First-principles data

ordered InTa<sub>0.5</sub>Nb<sub>0.5</sub>P<sub>2</sub>I<sub>2</sub>, atomically thin sheet, using the In<sub>2</sub>TaNbP<sub>4</sub>Br<sub>4</sub> cell parameters by LDA -> theoretical E<sub>g</sub> (direct) 0.198 eV
HfPtSSe<sub>3</sub> in Pm, No. 6 by rev-vdW-DF2 -> volume 22.2 Å³ per atom
HfN<sub>8</sub>Si<sub>5</sub> in R-3m, No. 166 by PET-OMat-S (machine-learned potential) -> bulk modulus B 248 GPa
anti-CdI2-type tantalum hemicarbide, (0001) plane strained biaxially by -0.5% by revPBE -> E<sub>strain</sub> 1.230 meV/atom, average in-plane stress (tensile positive) -2.756 GPa
KLaTi<sub>2</sub>O<sub>6</sub> (potassium lanthanum titanium oxide) in P4/mmm, No. 123 by GGA-PBE -> volume 12.2 Å³ per atom
HfS<sub>3</sub>SeSn, atomically thin sheet, +0.8% in-plane uniaxial strain perpendicular to the shortest lattice vector by HSE -> ionization energy 7.03 eV
Ge<sub>2</sub>HfO<sub>6</sub>Sn in I4mm, No. 107, under an applied pressure of 6 GPa by PW91+U -> volume 13.2 Å³ per atom
β-tin telluride, (110) plane strained biaxially by +2% by PBE+SOC -> E<sub>strain</sub> 6.251 meV/atom, average in-plane stress (tensile positive) 1.441 GPa
PbAs2S2Te2 in R-3m by rVV10 -> Θ<sub>D</sub> (elastic) 218.8 K
CNa<sub>2</sub>SeZn<sub>2</sub> in P4mm, No. 99 by GGA-PBEsol -> formation enthalpy 0.00 eV/atom
anatase titanium dioxide in I4<sub>1</sub>/amd, No. 141, (001) plane strained biaxially by +1% by Buckingham (force field) -> wavenumber of the lowest-lying optical phonon at the Brillouin zone centre (negative if imaginary) 227.7 cm^-1
HgMg<sub>2</sub>SeTe<sub>2</sub> in P3m1, No. 156, (0001) plane strained biaxially by -1.2% by HSE06@PBE -> theoretical bandgap 1.18 eV